DFT results

| compound | system | method | remark | result |
|---|---|---|---|---|
| amorphous Al$_{2}$O$_{3}$ with 7.2×10¹⁴ OH/cm² | reaction O-H* + MoO2Cl2 → O-MoO2Cl* + HCl at a full inhibitor layer of phenol (bound by phenol + OH* → C6H5O* + H2O; 3.6 per nm²), less one molecule per cell,, surface cell area 1.11 nm² | HSE06-D3(BJ)//r2SCAN+rVV10 | not checked against measurements; one patch of a glass that a learned potential made; the slab has a lower form | transition-state energy relative to the separated reactants -0.06 eV; transition-state energy relative to the adsorbed state 1.09 eV; adsorbed-product state energy with respect to the isolated reactants -0.48 eV; overall reaction energy, separated reactants to separated products -0.13 eV |
| W (110), bare | reaction HfCp(NMe2)3 → Hf(C5H5)(NMe2)2* + NMe2* (HfCp(NMe2)3 = (cyclopentadienyl)tris(dimethylamido)hafnium) at a full inhibitor layer of hexanethiol (bound by HexSH → C6H13S* + ½ H2; 6.1 per nm²), surface cell area 1.48 nm² | optB88-vdW//r2SCAN+rVV10 | not checked against measurements; a structure isn't fully relaxed; a surface atom is drawn up, over an unknown barrier; from a constrained structure, not a true saddle | transition-state energy relative to the separated reactants 9.70 eV; transition-state energy relative to the adsorbed state 10.27 eV; ΔE$_{TS}$, inhibited minus uninhibited surface, each at its best site 11.93 eV |